Relaxed structures from a DFT study of the reaction CH2* → CH* + H* (decomposition of an adsorbed fragment; the group's H moves to a surface Si atom that is two bonds from its site) bridging the two atoms of one dimer (Si and Si) on otherwise clean Si0.5Ge0.5(001)-2×1, strained to the lattice of Si (−2.0%)

They can include metastable forms and reference structures, such as a clean host or a free molecule. Learned potentials proposed many of the starting structures, and made any amorphous part.

A slab (CGe55H36Si57), relaxed in r2SCAN+rVV10 with the first 64 atoms held:
149
Lattice="15.3748 0 0 0 15.3748 0 0 0 25" pbc="T T F"
H 1.922 0.803 6.033
H 5.766 0.766 6
H 9.609 0.803 6.033
H 13.453 0.766 6
H 1.922 3.04 6.033
H 9.609 3.04 6.033
H 5.766 3.078 6
H 13.453 3.078 6
H 1.922 4.647 6.033
H 5.766 4.647 6.033
H 9.609 4.61 6
H 13.453 4.61 6
H 1.922 6.884 6.033
H 5.766 6.884 6.033
H 9.609 6.921 6
H 13.453 6.921 6
H 1.922 8.453 6
H 5.766 8.453 6
H 9.609 8.453 6
H 13.453 8.491 6.033
H 13.453 10.728 6.033
H 1.922 10.765 6
H 5.766 10.765 6
H 9.609 10.765 6
H 1.922 12.335 6.033
H 5.766 12.335 6.033
H 9.609 12.297 6
H 13.453 12.335 6.033
H 1.922 14.571 6.033
H 5.766 14.571 6.033
H 9.609 14.609 6
H 13.453 14.571 6.033
Si 1.922 1.922 7.018
Ge 5.766 1.922 7.018
Si 9.609 1.922 7.018
Ge 13.453 1.922 7.018
Si 1.922 5.766 7.018
Si 5.766 5.766 7.018
Ge 9.609 5.766 7.018
Ge 13.453 5.766 7.018
Ge 1.922 9.609 7.018
Ge 5.766 9.609 7.018
Ge 9.609 9.609 7.018
Si 13.453 9.609 7.018
Si 1.922 13.453 7.018
Si 5.766 13.453 7.018
Ge 9.609 13.453 7.018
Si 13.453 13.453 7.018
Si 0 1.922 8.424
Ge 3.844 1.922 8.424
Si 7.687 1.922 8.424
Ge 11.531 1.922 8.424
Ge 0 5.766 8.424
Si 3.844 5.766 8.424
Ge 7.687 5.766 8.424
Ge 11.531 5.766 8.424
Ge 0 9.609 8.424
Si 3.844 9.609 8.424
Si 7.687 9.609 8.424
Si 11.531 9.609 8.424
Ge 0 13.453 8.424
Ge 3.844 13.453 8.424
Si 7.687 13.453 8.424
Si 11.531 13.453 8.424
Si 7.677 0.001 9.784
Si 15.328 0.028 9.809
Ge 7.655 3.814 9.822
Si 11.593 3.84 9.823
Ge 15.319 3.814 9.848
Si 3.881 3.868 9.782
Ge 3.85 7.689 9.83
Si 15.355 7.686 9.821
Ge 3.873 11.502 9.832
Si 7.69 11.531 9.773
Si 11.548 11.536 9.775
Si 15.36 11.535 9.82
Ge 7.685 7.715 9.862
Ge 11.534 7.718 9.85
Ge 11.56 15.344 9.856
Ge 3.838 15.371 9.874
Si 1.853 0.027 11.149
Ge 1.97 3.814 11.144
Ge 9.644 3.804 11.136
Si 1.88 7.715 11.139
Si 1.903 11.51 11.12
Si 9.616 11.537 11.083
Si 9.571 15.367 11.143
Si 9.615 7.721 11.222
Si 13.482 0.009 11.293
Ge 5.731 3.847 11.302
Si 13.426 3.818 11.313
Ge 13.481 7.708 11.31
Ge 5.824 11.511 11.294
Ge 13.449 11.555 11.275
Ge 5.804 15.355 11.31
Ge 5.759 7.703 11.367
Si 9.577 13.441 12.446
Si 1.922 1.896 12.523
Si 9.624 1.88 12.495
Ge 1.917 5.789 12.536
Ge 9.62 5.751 12.534
Si 1.91 9.625 12.467
Si 9.575 9.673 12.489
Ge 1.903 13.445 12.496
Si 13.426 1.911 12.695
Si 13.509 9.641 12.726
Si 13.489 13.488 12.711
Ge 5.701 1.912 12.781
Ge 13.493 5.742 12.774
Ge 5.758 5.751 12.824
Ge 5.789 13.427 12.808
Ge 5.785 9.632 12.857
Ge 11.436 1.836 14.035
Ge 0.036 1.866 14.034
Si 0.109 9.543 14.003
Ge 11.486 9.609 14.007
Si 3.681 9.701 14.033
Ge 11.448 13.61 13.984
Ge 7.781 1.904 14.058
Si 3.688 1.993 14.081
Ge 7.808 5.745 14.146
Ge 11.458 5.72 14.118
Si 0.094 5.915 14.123
Si 7.86 9.76 14.094
Si 3.744 13.267 14.08
Si 7.839 13.301 14.063
Si 0.041 13.575 14.074
Ge 3.758 5.634 14.22
Si 0.95 3.889 14.844
Si 2.798 7.697 14.817
Si 0.943 11.568 14.78
Si 8.761 15.281 14.842
Ge 10.493 11.598 14.905
Ge 2.861 15.304 14.882
Si 10.768 7.705 15.165
Si 8.413 7.78 15.179
Si 10.914 3.762 15.325
Ge 8.492 3.79 15.422
Si 0.568 7.766 15.53
Si 8.204 11.549 15.622
Ge 0.479 0.003 15.689
Ge 11.03 -0.001 15.691
Ge 3.208 3.74 15.749
Ge 3.212 11.48 15.662
H 11.489 3.717 16.701
C 9.613 7.792 16.669
H 7.909 3.722 16.84
H 9.605 6.91 17.309
H 9.632 8.709 17.256

A slab (CGe55H34Si57), relaxed in r2SCAN+rVV10 with the first 64 atoms held:
147
Lattice="15.3748 0 0 0 15.3748 0 0 0 25" pbc="T T F"
H 1.922 0.803 6.033
H 5.766 0.766 6
H 9.609 0.803 6.033
H 13.453 0.766 6
H 1.922 3.04 6.033
H 9.609 3.04 6.033
H 5.766 3.078 6
H 13.453 3.078 6
H 1.922 4.647 6.033
H 5.766 4.647 6.033
H 9.609 4.61 6
H 13.453 4.61 6
H 1.922 6.884 6.033
H 5.766 6.884 6.033
H 9.609 6.921 6
H 13.453 6.921 6
H 1.922 8.453 6
H 5.766 8.453 6
H 9.609 8.453 6
H 13.453 8.491 6.033
H 13.453 10.728 6.033
H 1.922 10.765 6
H 5.766 10.765 6
H 9.609 10.765 6
H 1.922 12.335 6.033
H 5.766 12.335 6.033
H 9.609 12.297 6
H 13.453 12.335 6.033
H 1.922 14.571 6.033
H 5.766 14.571 6.033
H 9.609 14.609 6
H 13.453 14.571 6.033
Si 1.922 1.922 7.018
Ge 5.766 1.922 7.018
Si 9.609 1.922 7.018
Ge 13.453 1.922 7.018
Si 1.922 5.766 7.018
Si 5.766 5.766 7.018
Ge 9.609 5.766 7.018
Ge 13.453 5.766 7.018
Ge 1.922 9.609 7.018
Ge 5.766 9.609 7.018
Ge 9.609 9.609 7.018
Si 13.453 9.609 7.018
Si 1.922 13.453 7.018
Si 5.766 13.453 7.018
Ge 9.609 13.453 7.018
Si 13.453 13.453 7.018
Si 0 1.922 8.424
Ge 3.844 1.922 8.424
Si 7.687 1.922 8.424
Ge 11.531 1.922 8.424
Ge 0 5.766 8.424
Si 3.844 5.766 8.424
Ge 7.687 5.766 8.424
Ge 11.531 5.766 8.424
Ge 0 9.609 8.424
Si 3.844 9.609 8.424
Si 7.687 9.609 8.424
Si 11.531 9.609 8.424
Ge 0 13.453 8.424
Ge 3.844 13.453 8.424
Si 7.687 13.453 8.424
Si 11.531 13.453 8.424
Si 7.68 0 9.791
Si 15.326 0.028 9.811
Ge 7.669 3.825 9.845
Ge 15.328 3.809 9.84
Si 3.878 3.863 9.774
Si 11.575 3.85 9.847
Ge 3.846 7.688 9.822
Ge 11.546 7.716 9.84
Si 15.362 7.686 9.813
Ge 3.868 11.502 9.828
Si 7.687 11.53 9.771
Si 11.548 11.533 9.776
Si 15.361 11.535 9.817
Ge 7.669 7.711 9.85
Ge 11.559 15.345 9.86
Ge 3.846 15.372 9.88
Si 1.855 0.028 11.147
Ge 1.974 3.809 11.142
Si 1.882 7.716 11.135
Si 1.901 11.512 11.119
Si 9.613 11.556 11.083
Si 9.574 0.014 11.154
Ge 9.641 3.836 11.225
Si 9.612 7.712 11.183
Si 13.482 0.008 11.298
Ge 5.719 3.812 11.291
Si 13.437 3.788 11.294
Ge 13.49 7.698 11.295
Ge 5.817 11.517 11.286
Ge 13.452 11.554 11.271
Ge 5.81 15.36 11.324
Ge 5.751 7.684 11.356
Si 9.565 9.65 12.436
Si 1.924 1.893 12.527
Ge 1.924 5.789 12.525
Si 1.906 9.626 12.461
Ge 1.904 13.447 12.495
Si 9.579 13.452 12.456
Si 9.613 1.879 12.553
Ge 9.608 5.849 12.636
Si 13.413 1.904 12.709
Ge 13.533 5.713 12.722
Si 13.518 9.631 12.705
Si 13.491 13.482 12.711
Ge 5.742 1.905 12.813
Ge 5.75 5.721 12.79
Ge 5.763 9.623 12.821
Ge 5.791 13.422 12.812
Ge 11.468 9.618 13.943
Ge 0.033 1.854 14.035
Si 0.107 9.535 14
Si 3.675 9.696 14.027
Si 7.847 9.754 14.039
Ge 11.46 13.63 13.993
Ge 11.434 1.864 14.068
Si 3.7 1.987 14.073
Ge 7.791 2.018 14.149
Ge 11.562 5.64 14.126
Si 0.106 5.896 14.102
Si 3.744 13.263 14.079
Si 7.842 13.317 14.068
Si 0.044 13.569 14.072
Ge 3.766 5.617 14.207
Ge 7.724 5.57 14.204
Si 0.957 3.872 14.839
Si 2.804 7.681 14.801
Si 0.941 11.561 14.777
Si 8.717 15.333 14.827
Ge 10.491 11.61 14.882
Ge 2.864 15.303 14.881
Si 8.207 7.712 15.114
Si 11.01 7.667 15.176
Si 10.799 3.761 15.363
Si 0.572 7.748 15.514
Si 8.212 11.522 15.597
Ge 10.991 0.006 15.688
Ge 3.214 3.731 15.744
Ge 3.212 11.474 15.659
Ge 0.482 15.369 15.689
Ge 8.336 3.778 15.845
C 9.587 7.456 16.217
H 11.549 3.743 16.657
H 9.575 6.489 16.728
